{"compound": "decomposition of adsorbed Hf(NH)F4 to adsorbed HfF4 and adsorbed NH on Hf/N-terminated HfN(100)", "method": "RPBE//rev-vdW-DF2", "Ea from the adsorbed reactant [eV]": 2.41}
{"compound": "a-InZnO (In:Zn = 5:1)", "system": "O atom (neighbours Zn at 2.03 Å (which has 5 O), In at 2.20 Å (5 O), In at 2.23 Å (5 O), In at 2.32 Å (6 O)), defect-free, quenched sample 4, 1 eV broadening, energy scale calibrated to ZnO's measured peak", "method": "r2SCAN with half a core hole", "remark": "not checked against measurements; a learned potential made the glass", "peak absorption cross section at the oxygen K edge (1st peak out of 4) [Mb]": 0.95, "absolute height of the 2nd of 4 peaks in the oxygen K-edge absorption spectrum [Mb]": 0.79, "oxygen K-edge X-ray absorption cross section at peak 3 of 4 [Mb]": 0.95, "σ_peak (O K-edge, peak 4 of 4) [Mb]": 0.53}
{"compound": "IrO2", "space_group": "P4_2/mnm", "system": "vacancy-assisted Li migration, on Ir's site, paired with a vacancy of Ir, rich limits set by the pure elements or spontaneous vacancies, ignoring other compounds", "method": "r²SCAN", "remark": "this method missed its lab check; a structure wasn't relaxed in its final electronic state; diffusion in real samples may be far faster", "diffusion activation energy at the equilibrium vacancy concentration under Ir-rich conditions [eV]": 8.14, "diffusion activation energy at the equilibrium vacancy concentration under O-rich conditions [eV]": 5.29}
{"compound": "NiAl(001)/PbZr0.5Ti0.5O3(001)/NiAl(001) capacitor (P4mm film, Ni-terminated electrodes) under short-circuit boundary conditions", "system": "16 cation planes thick, ending in (Zr,Ti)O2 below and PbO above, ordered alloy, CsCl-type NiAl strained to fit the film, abrupt single-domain model, polarized toward the top interface", "method": "r2SCAN+rVV10", "remark": "not checked against measurements", "through-thickness electric field in the film (positive along P, negative against it) [MV/cm]": -2.1}
{"compound": "(CH)_S defect in isolated 1L 1T-ZrS2", "method": "HSE", "remark": "a lower bound, as the guest's own compounds aren't counted; not checked against measurements", "neutral-defect formation energy (zirconium-rich, C from graphite, H from gaseous H2) [eV]": 1.53, "neutral-defect formation energy (sulfur-rich, C from graphite, H from gaseous H2) [eV]": 4.18}
{"compound": "(111) face of bare iridium", "system": "ordered monolayer of the phosphonic acid C2H7O3P (R-PO(OH)2 → RPO3H* + ½ H2, R = ethyl), 4.49 molecules per nm², 2 per cell", "method": "rev-vdW-DF2", "remark": "this kind of calculation missed its lab check", "monolayer thickness (top atom of the uncoated surface to top atom of the molecules, excluding H) [Å]": 5.4}
{"compound": "WO(C6H6)/W(110)", "method": "rev-vdW-DF2", "remark": "this method missed its lab check; an adsorbate's ring lies on the surface, and has nearly left its metal", "ΔEf [W(s), CH4(g), H2O(g), H2(g) reference] [eV]": 3.26}
{"compound": "ZrSiO4", "space_group": "I41/amd", "system": "vacancy of O next to a vacancy of O, charge -3, spin 1/2, about C1 symmetry, nucleus: Zr with 6 O at 2.20 to 2.68 Å and 1 Zr at 3.09 Å, with the most spin", "method": "r2SCAN on HSE06 geometries", "remark": "not checked against measurements", "quadrupolar coupling constant of ⁹¹Zr [MHz]": 22.7}
{"compound": "amorphous In-Ga oxide (In:Ga = 1:2)", "system": "O atom (of a hydroxyl; neighbours Ga at 1.85 Å (which has 4 O), In at 2.25 Å (4 O); H at 0.973 Å; 0.97 Å from the defect) at interstitial H (charge -1; as a hydroxyl; nearest metals Ga at 2.5 Å, Ga at 2.6 Å, In at 2.7 Å, In at 3.2 Å and Ga at 3.2 Å)", "method": "LAK ΔSCF on r2SCAN geometries", "remark": "a learned potential made the glass; metals trap two of the electrons, and in HSE06 such forms are almost never as stable as charge +1; without the cell's charged background, about 0.2 eV higher per unit of positive charge", "O 1s chemical shift in binding energy, referenced to the average of all O sites in the defect-free film [eV]": 1.02}
{"compound": "diffusion of the pair of substitutional Al and a vacancy on Si sites along the (110) twin boundary in MnP-type NiSi", "method": "GGA-PBEsol", "remark": "not checked against measurements", "point-defect segregation energy from bulk NiSi (negative if exothermic) [eV]": -1.00}
{"compound": "ordered In0.5Al0.5P", "space_group": "P-4m2", "system": "In-site Li", "method": "HSE", "remark": "a further charge may be stable", "lowest stable charge state [e]": -2}
{"compound": "interstitial Ti in amorphous La2O3", "system": "charge +4, Fermi level at mid-gap, mean over cells' lowest sites", "method": "DD-PBE0 on r2SCAN geometries", "remark": "not checked against measurements; a learned potential made the glass; the glass settled further in some cells; this method may prefer other sites", "dissolution energy with respect to a free Ti atom [eV]": -10.59}